DFT results

According to DFT-r2SCAN, zinc-blende ZnSe (space group F-43m, cubic) has an effective mass of electrons of 0.13 m0. When ZnSe (F-43m) is measured, the electron mass is 0.137 m_e (bare mass, polaron effect removed, cyclotron resonance).
At the DFT-r2SCAN level, Zn<sub>2</sub>AsPSe<sub>6</sub> (space group P31m, trigonal) shows an effective mass of electrons of 0.41 m0.
At the r²SCAN+rVV10 level, Li3AcBi2 (space group P-3m1) shows an effective mass of electrons of 0.32 m0.
At the r²SCAN+rVV10 level, ScTeCl (space group C2/m, monoclinic) shows an effective mass of electrons of 1.33 m0.